DFT results

r²SCAN+rVV10 with HSE06 band edges run on RaF2(111)/GaAs(111)B finished: valence offset (film less substrate) = -4.38 eV, conduction offset (film less substrate) = 2.12 eV
r²SCAN+rVV10 run on film of Pt(111) on TeO3(0001) finished: shortest distance across = 1.96 Å, interface dipole = -2.64 eV
r²SCAN+rVV10 run on film of Mg3NF3(100) on cubic SrZrO3(100) finished: work of separation = 2.55 J/m², shortest distance across = 2.15 Å, interface dipole = 0.565 eV
r²SCAN+rVV10 run on film of cubic GeTe(110) on Ca3BiN(110) finished: work of separation = 0.726 J/m², shortest distance across = 2.95 Å, interface dipole = 2.58 eV
r²SCAN+rVV10 with HSE06 band edges run on AgCoO2(0001)/NdGaO3(110) (remark: 4f levels left out) finished: valence offset (film less substrate) = 1.57 eV, conduction offset (film less substrate) = -1.31 eV
r²SCAN+rVV10 run on I4/mcm Zr2Ni(101) on P63/mmc Zr(0001) finished: work of separation = 3.30 J/m², shortest distance across = 2.55 Å, contact potential = -0.794 eV
r²SCAN+rVV10 run on Sb(0001) on MgF2(100) (rutile structure) (remark: this method failed a lab check: a work of adhesion's change between two substrates) finished: work of separation = 0.160 J/m², work of adhesion (at most twice the metal's surface energy) = 0.162 J/m², contact angle = 118 degrees
r²SCAN+rVV10 run on film of AgBr(100) on Ge(100) finished: shortest distance across = 2.52 Å, interface dipole = 0.620 eV